{"formula": "KTaMoO6", "sg": "P3", "xc": "r2SCAN", "ab-plane hole mass [m_e]": 7.5, "hole effective mass along the c axis [m_e]": 14}
{"formula": "lead titanate", "sg": "R-3", "xc": "r2SCAN", "ab-plane hole mass [m_e]": 0.57, "hole effective mass along the c axis [m_e]": 0.78}
{"formula": "Bi2CoGaO6", "sg": "Cm", "xc": "r2SCAN+U", "effective mass of holes at 3° to the a-axis [m_e]": 0.82, "mh* along b [m_e]": 0.91, "mh* (3° from c*) [m_e]": 3.7}
{"formula": "AgF4H2Rb", "sg": "I222", "xc": "r2SCAN", "hole effective mass along [100] [m_e]": 10, "hole effective mass along the c axis [m_e]": 13, "mh* along b [m_e]": 21}